Relaxed structures from a DFT study of these cases:
- HfCl4 adsorbed on a full inhibitor layer of butylphosphonic acid (bound by BuPO3H2 → PC4H10O3* + ½ H2; 5.4 per nm²) on bare Co(0001)
- the reaction [C4H10O3P]* + HfCl4 → Cl* + [C4H10O3P]HfCl3* at a full inhibitor layer of butylphosphonic acid (bound by BuPO3H2 → PC4H10O3* + ½ H2; 5.4 per nm²) on bare Co(0001)
- HfCl4 adsorbed on a full inhibitor layer of butylphosphonic acid (bound by BuPO3H2 → PC4H10O3* + ½ H2; 5.4 per nm²), less one molecule per cell, on bare Co(0001)
- the reaction HfCl4 → HfCl3* + Cl* at a full inhibitor layer of butylphosphonic acid (bound by BuPO3H2 → PC4H10O3* + ½ H2; 5.4 per nm²), less one molecule per cell, on bare Co(0001)
- the reaction [C4H10O3P]* + HfCl4 → Cl* + [C4H10O3P]HfCl3* at a full inhibitor layer of butylphosphonic acid (bound by BuPO3H2 → PC4H10O3* + ½ H2; 5.4 per nm²), less one molecule per cell, on bare Co(0001)

They can include metastable forms and reference structures, such as a clean host or a free molecule. Learned potentials proposed many of the starting structures, and made any amorphous part.

A slab (C32Cl4Co112H80HfO24P8, net moment 202.1 μB), relaxed in r2SCAN+rVV10 with the first 56 atoms held:
261
Lattice="13.0347 0 0 -6.5174 11.2884 0 0 0 32.5" pbc="T T F"
Co 3.724 0.537 6
Co 10.242 0.537 6
Co -0.466 1.344 6
Co 6.052 1.344 6
Co 1.862 2.15 6
Co 8.38 2.15 6
Co 4.19 2.957 6
Co 10.707 2.957 6
Co 0 3.763 6
Co 6.517 3.763 6
Co 2.328 4.569 6
Co 8.845 4.569 6
Co -1.862 5.375 6
Co 4.655 5.375 6
Co 0.465 6.182 6
Co 6.983 6.182 6
Co -3.724 6.988 6
Co 2.793 6.988 6
Co -1.397 7.794 6
Co 5.121 7.794 6
Co 0.931 8.601 6
Co 7.448 8.601 6
Co -3.259 9.407 6
Co 3.259 9.407 6
Co -0.931 10.213 6
Co 5.586 10.213 6
Co -5.121 11.02 6
Co 1.397 11.02 6
Co 5.121 0.269 8.001
Co 11.638 0.269 8.001
Co 0.931 1.075 8.001
Co 7.448 1.075 8.001
Co 3.259 1.881 8.001
Co 9.776 1.881 8.001
Co -0.931 2.688 8.001
Co 5.586 2.688 8.001
Co 1.397 3.494 8.001
Co 7.914 3.494 8.001
Co 3.724 4.3 8.001
Co 10.242 4.3 8.001
Co -0.465 5.107 8.001
Co 6.052 5.107 8.001
Co 1.862 5.913 8.001
Co 8.38 5.913 8.001
Co -2.328 6.719 8.001
Co 4.19 6.719 8.001
Co 0 7.526 8.001
Co 6.517 7.526 8.001
Co -4.19 8.332 8.001
Co 2.328 8.332 8.001
Co -1.862 9.138 8.001
Co 4.655 9.138 8.001
Co 0.466 9.945 8.001
Co 6.983 9.945 8.001
Co -3.724 10.751 8.001
Co 2.793 10.751 8.001
Co 10.249 0.535 10.027
Co -0.462 1.368 10.023
Co 6.059 1.352 10.021
Co 1.877 2.186 10.032
Co 8.387 2.181 10.026
Co 6.99 6.179 10.028
Co -3.721 7.012 10.023
Co 2.8 6.997 10.02
Co -1.382 7.831 10.032
Co 5.128 7.826 10.025
Co 3.709 0.535 10.083
Co 4.197 2.982 10.072
Co 10.74 2.979 10.07
Co 0.025 3.78 10.134
Co 6.541 3.774 10.071
Co 2.344 4.57 10.086
Co 8.871 4.56 10.08
Co -1.84 5.367 10.074
Co 4.673 5.357 10.062
Co 0.45 6.179 10.08
Co 0.939 8.627 10.071
Co 7.482 8.624 10.07
Co -3.233 9.425 10.136
Co 3.283 9.418 10.071
Co -0.915 10.214 10.088
Co 5.613 10.204 10.081
Co -5.098 11.011 10.076
Co 1.414 11.001 10.062
Co 11.669 0.267 11.91
Co 0.964 1.106 11.879
Co 7.475 1.083 11.886
Co 9.773 1.879 11.891
Co 8.411 5.911 11.911
Co -2.295 6.75 11.878
Co 4.216 6.728 11.885
Co 6.514 7.524 11.89
Co 5.145 0.316 11.956
Co 3.297 1.92 11.994
Co -0.958 2.654 12.041
Co 5.588 2.692 11.96
Co 6.105 5.144 12.011
Co 1.887 5.96 11.953
Co 0.038 7.564 11.989
Co -4.217 8.297 12.041
Co 2.33 8.336 11.96
Co 2.847 10.789 12.011
Co 1.402 3.49 12.085
Co 7.899 3.455 12.057
Co 10.243 4.329 12.068
Co 3.727 4.368 12.083
Co -0.474 5.113 12.125
Co -1.857 9.132 12.092
Co 4.641 9.1 12.059
Co 0.469 10.012 12.086
Co 6.985 9.972 12.071
Co -3.733 10.757 12.128
O 4.599 1.556 13.581
O 1.346 7.202 13.576
O 9.347 0.076 13.925
O 6.09 5.706 13.927
O -1.003 2.168 14.031
O 1.395 2.974 14.012
O -4.264 7.804 14.028
O -1.877 8.639 14.024
O 7.926 3.125 14.119
O 3.826 4.563 14.097
O 9.976 4.59 14.057
O -0.352 5.462 14.126
O 4.669 8.771 14.121
O 0.571 10.208 14.1
O 6.732 10.218 14.062
O -3.611 11.101 14.131
P 4.004 0.672 14.728
P 0.748 6.32 14.722
H 0.706 0.199 14.809
H 6.626 3.366 14.819
P 5.127 4.942 14.825
H 2.568 5.021 14.776
H -2.555 5.852 14.807
H 7.519 7.887 14.847
H 3.375 9.024 14.823
P 1.871 10.597 14.825
H -0.692 10.663 14.78
H 10.777 2.267 14.854
P 0.287 2.361 14.852
P 9.12 3.661 14.92
P -2.981 8.011 14.858
P 5.871 9.289 14.921
O 0.741 0.987 15.437
O 5.817 3.645 15.37
O 1.891 5.49 15.375
O -2.514 6.637 15.437
O 2.569 9.308 15.377
O -1.366 11.134 15.379
O 9.994 2.492 15.47
O 6.733 8.108 15.461
H 2.808 2.42 15.806
H -0.446 8.074 15.788
H 7.325 1.062 15.98
H 4.069 6.696 15.977
C 3.554 1.695 16.128
H -0.751 4.075 16.061
H 7.855 5.282 16.077
C 0.299 7.35 16.116
H -4.043 9.706 16.082
H 4.621 10.911 16.088
C 7.997 0.256 16.293
H 4.471 2.257 16.322
C 4.735 5.888 16.294
H 1.216 7.91 16.31
C -0.07 3.273 16.356
C 8.591 4.535 16.394
C -3.348 8.913 16.368
C 5.356 10.161 16.401
H 8.931 0.734 16.599
H 5.669 6.361 16.608
H 0.853 3.76 16.677
H 9.469 5.099 16.72
H -2.426 9.413 16.675
H 6.238 10.719 16.726
H 11.568 1.79 17.103
H 3.268 4.506 17.09
H 0.013 10.172 17.104
H 2.217 0.383 17.208
H -1.042 6.038 17.191
H 8.269 7.478 17.166
H 7.174 3.144 17.259
H 3.955 8.748 17.262
C 3.137 0.941 17.39
C 4.116 5.095 17.445
C -0.126 6.602 17.379
C 0.873 10.75 17.448
C -0.67 2.432 17.485
C -3.913 8.067 17.512
C 8.07 3.692 17.555
C 4.835 9.32 17.563
H 3.91 0.211 17.653
H 0.647 5.878 17.656
H 8.824 2.947 17.83
H 4.853 4.383 17.833
H -3.156 7.353 17.85
H 1.61 10.028 17.818
H 0.095 1.765 17.896
H 5.602 8.598 17.862
H -1.971 4.003 18.144
H 2.941 6.745 18.137
H 6.234 1.109 18.178
H -1.072 8.327 18.238
H 2.205 2.659 18.283
H -5.101 9.661 18.324
H 3.744 10.957 18.415
H 7.041 5.348 18.452
C -0.355 7.557 18.543
C 6.954 0.385 18.579
C 2.929 1.888 18.566
C -1.239 3.316 18.586
C 3.649 6.022 18.561
C -4.353 8.941 18.68
C 4.478 10.213 18.747
H 3.865 2.42 18.772
C 7.752 4.571 18.76
H 0.577 8.088 18.765
H 7.817 0.974 18.913
H 4.502 6.61 18.92
H -0.445 3.947 19.002
H -3.502 9.54 19.024
H 5.366 10.781 19.049
H 8.66 5.104 19.069
H 10.335 1.878 19.312
H 2.107 4.749 19.405
H 7.234 7.569 19.533
H -1.07 10.391 19.467
H -1.793 6.322 19.597
H 1.506 0.662 19.654
C 11.134 2.519 19.696
H 6.267 3.269 19.657
C 2.997 5.297 19.728
H 3.023 8.89 19.663
C 2.453 1.181 19.827
C -0.86 6.858 19.796
C 8.111 8.143 19.843
C -0.175 10.944 19.765
C 7.182 3.797 19.94
C 3.924 9.446 19.939
H 3.179 0.434 20.159
H 11.85 1.877 20.215
H 3.68 4.572 20.18
H -0.133 6.127 20.16
H -4.188 7.434 20.231
H 0.527 10.225 20.194
H 7.893 3.049 20.303
H 4.652 8.723 20.315
H 10.664 3.191 20.424
H 2.689 5.997 20.509
H 6.055 0.355 20.554
H 2.303 1.888 20.646
H -1.053 7.569 20.603
H 7.81 8.796 20.665
H 6.944 4.46 20.773
H 3.666 10.118 20.76
Cl 0.362 3.825 22.104
Cl 9.832 5.217 22.233
Cl 10.463 1.548 23.085
Hf -1.711 3.688 23.11
Cl -1.408 4.255 25.315

A slab (C32Cl4Co112H80HfO24P8, net moment 202.3 μB), relaxed in r2SCAN+rVV10 with the first 56 atoms held:
261
Lattice="13.0347 0 0 -6.5174 11.2884 0 0 0 32.5" pbc="T T F"
Co 3.724 0.537 6
Co 10.242 0.537 6
Co -0.466 1.344 6
Co 6.052 1.344 6
Co 1.862 2.15 6
Co 8.38 2.15 6
Co 4.19 2.957 6
Co 10.707 2.957 6
Co 0 3.763 6
Co 6.517 3.763 6
Co 2.328 4.569 6
Co 8.845 4.569 6
Co -1.862 5.375 6
Co 4.655 5.375 6
Co 0.465 6.182 6
Co 6.983 6.182 6
Co -3.724 6.988 6
Co 2.793 6.988 6
Co -1.397 7.794 6
Co 5.121 7.794 6
Co 0.931 8.601 6
Co 7.448 8.601 6
Co -3.259 9.407 6
Co 3.259 9.407 6
Co -0.931 10.213 6
Co 5.586 10.213 6
Co -5.121 11.02 6
Co 1.397 11.02 6
Co 5.121 0.269 8.001
Co 11.638 0.269 8.001
Co 0.931 1.075 8.001
Co 7.448 1.075 8.001
Co 3.259 1.881 8.001
Co 9.776 1.881 8.001
Co -0.931 2.688 8.001
Co 5.586 2.688 8.001
Co 1.397 3.494 8.001
Co 7.914 3.494 8.001
Co 3.724 4.3 8.001
Co 10.242 4.3 8.001
Co -0.465 5.107 8.001
Co 6.052 5.107 8.001
Co 1.862 5.913 8.001
Co 8.38 5.913 8.001
Co -2.328 6.719 8.001
Co 4.19 6.719 8.001
Co 0 7.526 8.001
Co 6.517 7.526 8.001
Co -4.19 8.332 8.001
Co 2.328 8.332 8.001
Co -1.862 9.138 8.001
Co 4.655 9.138 8.001
Co 0.466 9.945 8.001
Co 6.983 9.945 8.001
Co -3.724 10.751 8.001
Co 2.793 10.751 8.001
Co -0.453 1.347 10.039
Co 6.062 1.345 10.014
Co 1.88 2.176 10.049
Co 8.384 2.181 10.012
Co 10.735 2.99 10.036
Co -3.712 6.991 10.04
Co 2.804 6.99 10.014
Co -1.379 7.821 10.049
Co 5.126 7.825 10.012
Co 7.477 8.634 10.037
Co 3.711 0.542 10.102
Co 10.266 0.529 10.057
Co 4.177 2.973 10.084
Co 0.029 3.784 10.076
Co 6.533 3.78 10.072
Co 2.354 4.578 10.065
Co 8.87 4.578 10.108
Co -1.843 5.37 10.072
Co 4.684 5.363 10.07
Co 0.453 6.186 10.097
Co 7.007 6.173 10.057
Co 0.92 8.619 10.083
Co -3.229 9.428 10.078
Co 3.275 9.425 10.073
Co -0.905 10.222 10.068
Co 5.611 10.222 10.109
Co -5.101 11.013 10.071
Co 1.425 11.007 10.072
Co 0.989 1.088 11.905
Co 7.474 1.089 11.895
Co 9.763 1.897 11.854
Co 5.595 2.69 11.913
Co -2.268 6.737 11.908
Co 4.216 6.733 11.895
Co 6.504 7.54 11.854
Co 2.338 8.335 11.915
Co 5.16 0.293 11.962
Co 11.659 0.294 12.044
Co -0.963 2.683 11.961
Co 1.395 3.496 12.022
Co 7.902 3.479 12.038
Co 1.902 5.938 11.959
Co 8.399 5.937 12.046
Co -4.223 8.323 11.963
Co -1.864 9.135 12.029
Co 4.644 9.123 12.041
Co 3.318 1.893 12.098
Co 3.736 4.343 12.074
Co 10.241 4.296 12.069
Co -0.467 5.067 12.084
Co 6.095 5.143 12.061
Co 0.061 7.538 12.082
Co 6.982 9.939 12.069
Co 0.478 9.987 12.076
Co -3.725 10.706 12.086
Co 2.838 10.789 12.061
O 4.602 1.356 13.65
O 1.345 7.018 13.639
O 12.061 1.569 13.717
O 8.788 7.211 13.722
O 1.4 2.41 13.776
O -1.884 8.076 13.796
O 7.92 2.868 14.073
O 10.14 4.073 14.109
O 3.839 4.265 14.142
O -0.321 5.207 14.092
O 6.086 5.45 14.112
O 4.66 8.515 14.078
O 6.883 9.709 14.107
O 0.588 9.912 14.143
O -3.58 10.833 14.096
O 2.829 11.107 14.113
P 0.242 1.847 14.627
P -3.038 7.499 14.639
P 4.008 0.407 14.731
P 0.75 6.071 14.723
H 9.75 1.125 14.836
H 6.625 3.048 14.825
H 2.588 4.784 14.771
H -2.521 5.368 14.766
H 6.488 6.756 14.829
H 3.373 8.704 14.834
H -0.671 10.412 14.777
H -5.776 11.001 14.765
P 9.153 3.232 14.912
P 5.106 4.598 14.928
P 5.9 8.867 14.913
P 1.852 10.254 14.93
O 0.704 0.55 15.339
O -2.563 6.201 15.343
O 9.835 1.932 15.442
O 5.831 3.3 15.41
O 1.891 5.224 15.369
O 6.575 7.562 15.436
O 2.582 8.961 15.421
O -1.369 10.846 15.376
H -0.934 3.585 15.695
H -4.227 9.221 15.73
H 2.73 2.072 15.84
H -0.532 7.734 15.825
C -0.189 2.867 16.039
H 7.301 0.671 16.141
H 8.002 4.901 16.099
H 4.053 6.31 16.137
C 0.238 7.031 16.143
C -3.476 8.504 16.064
H 4.774 10.54 16.116
C 3.498 1.365 16.155
H 0.7 3.449 16.3
H -2.587 9.089 16.317
H 4.388 1.951 16.396
C 8.699 4.114 16.411
C 4.683 5.467 16.438
H 1.126 7.62 16.386
C 5.465 9.746 16.419
C 1.424 11.124 16.439
H 9.594 4.64 16.749
H 8.87 0.275 16.812
H 5.613 5.896 16.82
H 6.369 10.26 16.754
H 11.534 1.401 16.934
H 8.233 7.067 16.992
H 3.137 4.118 17.138
H -1.083 5.632 17.115
H -4.343 11.258 17.132
C -0.687 2.059 17.242
H 7.233 2.745 17.235
H 4.012 8.36 17.24
H -0.11 9.775 17.161
C -3.952 7.692 17.275
C 3.068 0.55 17.372
C -0.193 6.215 17.358
C 3.997 4.66 17.537
C 0.759 10.312 17.546
H 0.114 1.414 17.615
C 8.125 3.286 17.558
H 0.596 5.502 17.62
H -3.158 7.013 17.598
C 4.89 8.92 17.567
H -2.662 11.122 17.628
H 8.859 2.534 17.864
H 4.695 3.91 17.927
H 5.634 8.186 17.893
H 1.463 9.559 17.918
H -1.941 3.645 17.965
H -5.133 9.284 18.11
H 2.861 6.333 18.234
H 6.15 0.688 18.28
H 2.083 2.227 18.284
H -1.193 7.887 18.26
C -1.181 2.964 18.362
H 7.06 4.941 18.414
C -4.354 8.587 18.439
H 3.773 10.558 18.384
C 2.789 1.441 18.576
C -0.482 7.108 18.559
H -0.362 3.6 18.714
C 7.771 4.175 18.745
C 3.536 5.58 18.661
H -3.501 9.21 18.728
C 4.505 9.82 18.736
C 0.324 11.227 18.685
H 0.435 7.635 18.846
H 3.711 1.962 18.861
H 7.712 0.497 19.048
H 4.399 6.134 19.048
H 8.667 4.72 19.07
H 5.383 10.397 19.052
H 10.458 1.529 19.217
H 1.947 4.327 19.445
H 7.311 7.201 19.396
H 1.307 0.168 19.52
C 11.272 2.188 19.531
H -1.952 5.814 19.489
H -1.229 9.96 19.515
H 6.278 2.866 19.619
C 8.186 7.806 19.649
H 3.043 8.492 19.633
C 2.239 0.681 19.775
C 2.836 4.855 19.801
C -1.033 6.346 19.754
C -0.334 10.495 19.845
C 7.181 3.405 19.918
C 3.932 9.059 19.922
H 12.027 1.571 20.022
H -4.078 7.127 20.022
H -0.317 5.603 20.115
H -3.572 11.211 20.121
H 7.891 2.668 20.304
H 10.845 2.882 20.266
H 3.492 4.113 20.264
H 4.659 8.348 20.322
H 0.344 9.76 20.285
H 7.906 8.475 20.466
H 2.033 1.353 20.611
H 2.518 5.552 20.58
H -1.266 7.016 20.585
H -0.632 11.19 20.633
H 6.917 4.073 20.741
H 3.649 9.737 20.731
Cl 0.33 3.394 22.185
Cl 9.784 4.73 22.191
Cl 10.398 0.999 22.734
Hf -1.807 3.134 23.021
Cl -1.67 3.486 25.286

A slab (C32Co112H80O24P8, net moment 202.3 μB), relaxed in r2SCAN+rVV10 with the first 56 atoms held:
256
Lattice="13.0347 0 0 -6.5174 11.2884 0 0 0 27.5" pbc="T T F"
Co 3.724 0.537 6
Co 10.242 0.537 6
Co -0.466 1.344 6
Co 6.052 1.344 6
Co 1.862 2.15 6
Co 8.38 2.15 6
Co 4.19 2.957 6
Co 10.707 2.957 6
Co 0 3.763 6
Co 6.517 3.763 6
Co 2.328 4.569 6
Co 8.845 4.569 6
Co -1.862 5.375 6
Co 4.655 5.375 6
Co 0.465 6.182 6
Co 6.983 6.182 6
Co -3.724 6.988 6
Co 2.793 6.988 6
Co -1.397 7.794 6
Co 5.121 7.794 6
Co 0.931 8.601 6
Co 7.448 8.601 6
Co -3.259 9.407 6
Co 3.259 9.407 6
Co -0.931 10.213 6
Co 5.586 10.213 6
Co -5.121 11.02 6
Co 1.397 11.02 6
Co 5.121 0.269 8.001
Co 11.638 0.269 8.001
Co 0.931 1.075 8.001
Co 7.448 1.075 8.001
Co 3.259 1.881 8.001
Co 9.776 1.881 8.001
Co -0.931 2.688 8.001
Co 5.586 2.688 8.001
Co 1.397 3.494 8.001
Co 7.914 3.494 8.001
Co 3.724 4.3 8.001
Co 10.242 4.3 8.001
Co -0.465 5.107 8.001
Co 6.052 5.107 8.001
Co 1.862 5.913 8.001
Co 8.38 5.913 8.001
Co -2.328 6.719 8.001
Co 4.19 6.719 8.001
Co 0 7.526 8.001
Co 6.517 7.526 8.001
Co -4.19 8.332 8.001
Co 2.328 8.332 8.001
Co -1.862 9.138 8.001
Co 4.655 9.138 8.001
Co 0.466 9.945 8.001
Co 6.983 9.945 8.001
Co -3.724 10.751 8.001
Co 2.793 10.751 8.001
Co -0.453 1.348 10.039
Co 6.062 1.345 10.014
Co 8.384 2.182 10.011
Co 10.735 2.99 10.036
Co -3.712 6.992 10.04
Co 2.804 6.989 10.014
Co -1.379 7.821 10.049
Co 5.126 7.825 10.012
Co 7.477 8.635 10.036
Co 3.712 0.542 10.1
Co 10.266 0.53 10.056
Co 1.88 2.176 10.051
Co 4.178 2.973 10.084
Co 0.029 3.783 10.08
Co 6.534 3.78 10.072
Co 2.353 4.577 10.067
Co 8.87 4.579 10.109
Co -1.842 5.371 10.072
Co 4.684 5.362 10.07
Co 0.453 6.186 10.098
Co 7.008 6.174 10.057
Co 0.92 8.619 10.083
Co -3.23 9.428 10.08
Co 3.275 9.424 10.072
Co -0.906 10.221 10.067
Co 5.611 10.223 10.108
Co -5.101 11.015 10.072
Co 1.425 11.007 10.07
Co 0.987 1.088 11.909
Co 7.474 1.088 11.894
Co 9.761 1.897 11.853
Co 5.596 2.69 11.913
Co -2.269 6.736 11.908
Co 4.216 6.732 11.894
Co 6.503 7.54 11.853
Co 2.339 8.335 11.914
Co 5.16 0.293 11.959
Co 11.655 0.292 12.046
Co -0.966 2.685 11.965
Co 1.395 3.495 12.031
Co 7.904 3.478 12.039
Co 1.902 5.938 11.959
Co 8.397 5.937 12.048
Co -4.225 8.327 11.965
Co -1.864 9.136 12.031
Co 4.645 9.123 12.039
Co 3.319 1.895 12.096
Co 3.738 4.343 12.075
Co 10.242 4.296 12.068
Co -0.466 5.068 12.084
Co 6.096 5.143 12.058
Co 0.063 7.538 12.088
Co 6.982 9.939 12.068
Co 0.479 9.987 12.076
Co -3.725 10.71 12.085
Co 2.837 10.788 12.058
O 4.605 1.363 13.646
O 1.346 7.015 13.643
O 12.075 1.566 13.712
O 8.805 7.209 13.716
O 1.404 2.424 13.791
O -1.867 8.072 13.794
O 7.931 2.865 14.076
O 10.15 4.071 14.109
O 3.85 4.266 14.143
O -0.313 5.198 14.095
O 6.096 5.452 14.11
O 4.669 8.515 14.077
O 6.891 9.714 14.11
O 0.591 9.911 14.142
O -3.574 10.838 14.096
O 2.836 11.101 14.111
P 0.246 1.852 14.634
P -3.023 7.497 14.637
P 4.013 0.413 14.728
P 0.755 6.065 14.726
H 9.759 1.116 14.831
H 6.638 3.051 14.829
H 2.595 4.782 14.773
H -2.512 5.365 14.767
H 6.496 6.758 14.828
H 3.378 8.702 14.834
H -0.665 10.418 14.774
H -5.769 11.006 14.767
P 9.167 3.225 14.912
P 5.117 4.601 14.927
P 5.907 8.87 14.913
P 1.857 10.25 14.929
O 0.711 0.554 15.343
O -2.552 6.199 15.343
O 9.851 1.924 15.435
O 5.844 3.304 15.413
O 1.899 5.222 15.372
O 6.585 7.566 15.433
O 2.585 8.956 15.419
O -1.362 10.855 15.372
H -0.95 3.575 15.711
H -4.214 9.222 15.719
H 2.736 2.078 15.839
H -0.529 7.726 15.834
H 7.309 0.672 16.135
C -0.196 2.864 16.051
H 8.032 4.898 16.106
H 4.061 6.313 16.136
C 0.243 7.024 16.149
C -3.464 8.505 16.057
H 4.777 10.543 16.112
C 3.505 1.373 16.153
H 0.689 3.455 16.304
H -2.575 9.091 16.311
H 4.395 1.959 16.391
C 8.723 4.106 16.414
C 4.694 5.472 16.436
H 1.13 7.614 16.389
C 5.467 9.749 16.417
C 1.43 11.123 16.436
H 9.624 4.623 16.75
H 8.876 0.272 16.811
H 5.624 5.904 16.814
H 6.37 10.264 16.753
H 11.529 1.411 16.975
H 8.246 7.068 16.983
H 3.152 4.124 17.146
H -1.072 5.621 17.125
H -4.334 11.267 17.133
H 7.259 2.736 17.242
H 4.011 8.367 17.238
H -0.108 9.774 17.153
C -0.674 2.055 17.263
C -3.944 7.696 17.268
C 3.078 0.557 17.37
C -0.182 6.206 17.365
C 4.016 4.664 17.539
C 0.759 10.313 17.541
H 0.128 1.396 17.606
C 8.148 3.283 17.564
H 0.61 5.495 17.622
H -3.15 7.022 17.6
C 4.892 8.924 17.564
H -2.652 11.127 17.622
H 8.885 2.538 17.882
H 4.716 3.913 17.922
H 5.634 8.187 17.888
H 1.461 9.561 17.918
H -1.903 3.628 18.058
H -5.134 9.291 18.084
H 6.144 0.689 18.267
H 2.095 2.231 18.288
H 2.879 6.331 18.251
H -1.185 7.871 18.278
C -1.113 2.956 18.41
H 7.064 4.937 18.397
C -4.357 8.597 18.424
H 3.784 10.567 18.386
C 2.806 1.448 18.576
C -0.467 7.096 18.569
H -0.28 3.603 18.703
C 7.786 4.185 18.738
C 3.566 5.584 18.668
H -3.508 9.223 18.718
C 4.513 9.825 18.734
C 0.317 11.23 18.676
H 0.449 7.63 18.848
H 3.728 1.971 18.853
H 7.702 0.502 19.043
H 8.676 4.746 19.049
H 4.432 6.145 19.04
H 5.394 10.398 19.048
H 10.577 1.544 19.362
H 7.302 7.214 19.375
H 1.338 0.165 19.527
H 2.002 4.32 19.482
H -1.92 5.796 19.518
H -1.24 9.962 19.498
C 11.427 2.18 19.622
H 6.306 2.883 19.644
C 8.172 7.823 19.633
H 3.047 8.503 19.633
C 2.266 0.687 19.778
C 2.893 4.855 19.821
C -1 6.331 19.771
C -0.347 10.497 19.832
C 7.211 3.428 19.926
C 3.94 9.065 19.921
H -0.824 1.531 20.021
H -4.094 7.149 20.02
H -0.277 5.591 20.122
H -3.537 11.224 20.124
H 7.927 2.698 20.312
H 3.564 4.12 20.272
H 4.664 8.348 20.317
H 0.33 9.761 20.275
H 11.11 2.853 20.422
H 7.88 8.497 20.443
H 2.057 1.359 20.613
H 2.585 5.552 20.604
H -1.222 7.003 20.604
H -0.649 11.19 20.62
H 6.953 4.106 20.743
H 3.662 9.742 20.732
